rhombohedral Mg2Fe3P in No. 166; HSE06 hybrid DFT (remark: not the ground state); DOS near E_F (about ±0.4 eV) 0.429 states/eV per atom; spin polarization near the Fermi level -35.19 %; maximum local spin moment 2.929 μ_B
tetragonal YbSi3 in No. 139, neutral H in an interstitial position, cell size N_atoms = 64; r2SCAN meta-GGA (remark: doubtful); DOS near E_F (about ±0.4 eV) 0.809 states/eV per atom
orthorhombic Cu3AsS2Se2 in No. 42, Ge substitutional on As, 1 out of 4; r2SCAN meta-GGA; DOS near E_F (about ±0.4 eV) 0.344 states/eV per atom
RuIr3 in P63/mmc, Cr substituting for Ru, 1 in 6; DFT (PBEsol); DOS near E_F (about ±0.4 eV) 1.047 states/eV per atom
trigonal Mg3Y3CuZnGa in No. 143, neutral C in an interstitial position, cell size N_atoms = 27; r2SCAN meta-GGA; DOS near E_F (about ±0.4 eV) 0.662 states/eV per atom
Hf5Pt3 in P63/mcm, neutral Hf vacancy (5-fold site), 32-atom cell; MS-PBEl; DOS near E_F (about ±0.4 eV) 0.873 states/eV per atom
rhombohedral SrY2Ag2Al7 in No. 166, Ga substitutional on Al (7-fold site), 1 out of 28; DFT (PBEsol); DOS near E_F (about ±0.4 eV) 0.403 states/eV per atom
tetragonal Pt5SiBi in No. 123; r2SCAN+SOC (remark: doubtful: the average over energy may be far from the value at the Fermi level itself, and can even change the other way); DOS near E_F (about ±0.4 eV) 0.437 states/eV per atom
tetragonal Ir3Co5 in No. 139; DFT (PBEsol); DOS near E_F (about ±0.4 eV) 1.387 states/eV per atom; spin polarization near the Fermi level -10.30 %; maximum local spin moment 1.655 μ_B
Y2MnFe3Ge4 in C222; DFT (PBEsol); DOS near E_F (about ±0.4 eV) 0.858 states/eV per atom; spin polarization near the Fermi level -38.29 %; maximum local spin moment 2.137 μ_B; mixing energy relative to YMn2Ge2 and YFe2Ge2 in the I4/mmm structure 5.648 meV per atom
tetragonal FeAuZn in No. 129, Al substitutional on Fe, 1 out of 8; r2SCAN meta-GGA; DOS near E_F (about ±0.4 eV) 0.401 states/eV per atom; spin polarization near the Fermi level -29.61 %; net magnetic moment of the simulation cell (spin only) 18.12 μ_B; maximum local spin moment 2.792 μ_B
monoclinic La3Pd2Ge4 in No. 12; MS2; DOS near E_F (about ±0.4 eV) 0.577 states/eV per atom
ScCoSn4 in Fmmm; DFT (PBEsol); DOS near E_F (about ±0.4 eV) 0.540 states/eV per atom
cubic HfFe4Al in No. 216; r2SCAN meta-GGA; DOS near E_F (about ±0.4 eV) 0.735 states/eV per atom; spin polarization near the Fermi level -20.59 %; maximum local spin moment 2.234 μ_B
Nb4ZnSi in P4/mcc, In substituting for Si, 1 in 4; DFT (PBEsol); DOS near E_F (about ±0.4 eV) 0.715 states/eV per atom
orthorhombic AgCu2GaS4 in No. 31, Zn substitutional on Ga, 1 out of 4; r2SCAN meta-GGA; DOS near E_F (about ±0.4 eV) 0.670 states/eV per atom
tetragonal Mg2ZrPt9 in No. 123, Pd substitutional on Pt (site 1 of 4), 1 out of 18; optB88-vdW; DOS near E_F (about ±0.4 eV) 0.706 states/eV per atom
tetragonal Cu3Sn in No. 139; GAM; DOS near E_F (about ±0.4 eV) 0.261 states/eV per atom
monoclinic YC2 (yttrium dicarbide) in No. 12, B substitutional on C (next to 1 C), 1 out of 16; DFT (PBEsol); DOS near E_F (about ±0.4 eV) 0.211 states/eV per atom
cubic Rh2CuAl in No. 225, Mn substitutional on Cu, 1 out of 8; r2SCAN meta-GGA; DOS near E_F (about ±0.4 eV) 0.797 states/eV per atom; spin polarization near the Fermi level 2.59 %; net magnetic moment of the simulation cell (spin only) 5.119 μ_B; maximum local spin moment 3.814 μ_B
Zr3TaSe8, P substitutional on Se (site 4 of 4) in a sheet, 12.5% P substitution; HSE03; DOS near E_F (about ±0.4 eV) 0.101 states/eV per atom
L12 Fe3Pt; AM05; DOS near E_F (about ±0.4 eV) 1.136 states/eV per atom; spin polarization near the Fermi level -52.26 %; maximum local spin moment 2.727 μ_B [observed: ordered moment 2.7 μB (ordered fcc, for Fe)]
trigonal Ta3MoN2 in No. 156, C substitutional on N (next to 6 Ta), 1 out of 8; GAM; DOS near E_F (about ±0.4 eV) 0.514 states/eV per atom
Mn5Si3-type Zr5Si3, Pb substitutional on Si, 5.56% Pb substitution; r2SCAN+SOC; DOS near E_F (about ±0.4 eV) 0.490 states/eV per atom
tetragonal MnAl (manganese aluminum) in No. 123, Bi substitutional on Mn, 6.25% Bi substitution; DFT (PBEsol); DOS near E_F (about ±0.4 eV) 0.597 states/eV per atom; spin polarization near the Fermi level -34.90 %; net magnetic moment of the simulation cell (spin only) 33.86 μ_B; maximum local spin moment 2.491 μ_B
orthorhombic AgCu3Al12 in No. 69, Pd substitutional on Cu (next to 4 Ag and 8 Al), 1 out of 6; DFT-LDA; DOS near E_F (about ±0.4 eV) 0.298 states/eV per atom
tetragonal Ca2MgPt4Si3 in No. 115; HSE06 hybrid DFT; DOS near E_F (about ±0.4 eV) 0.395 states/eV per atom
orthorhombic Au5Ag in No. 38, neutral B in an interstitial position, cell size N_atoms = 36; r2SCAN+SOC; DOS near E_F (about ±0.4 eV) 0.283 states/eV per atom
Y2NbIr3 in P63/mmc; r2SCAN+SOC; DOS near E_F (about ±0.4 eV) 0.639 states/eV per atom
tetragonal Rh3NiZn4 in No. 123; r2SCAN+SOC; DOS near E_F (about ±0.4 eV) 0.557 states/eV per atom
rhombohedral SrNbO3 in No. 167, neutral missing O atom, cell size N_atoms = 40; optB88-vdW; DOS near E_F (about ±0.4 eV) 0.319 states/eV per atom
Ti6VMoC4 in R3m, neutral C vacancy (next to 6 Ti), 24-atom cell; HISS; DOS near E_F (about ±0.4 eV) 0.573 states/eV per atom